r2SCAN, Reuss's bound at 300 K predicts that hexagonal tungsten disilicide has a bulk modulus in the Reuss approximation at room temperature from the r2SCAN meta-GGA of 229.4 GPa. In experiments on WSi2 (I4/mmm), the bulk modulus is 222 GPa.
r2SCAN, Reuss's bound at 300 K gives Hf3Ir4Al [P4/mmm] a bulk modulus in the Reuss approximation at room temperature from the r2SCAN meta-GGA of 222.7 GPa.
r2SCAN, Reuss's bound at 300 K predicts that ZnSc2S4 [Fd-3m] has a bulk modulus in the Reuss approximation at room temperature from the r2SCAN meta-GGA of 79.5 GPa.
r2SCAN, Reuss's bound at 300 K predicts that Na₅Pr₄Ge₄O₁₆F [#82] has a bulk modulus in the Reuss approximation at room temperature from the r2SCAN meta-GGA of 83.9 GPa.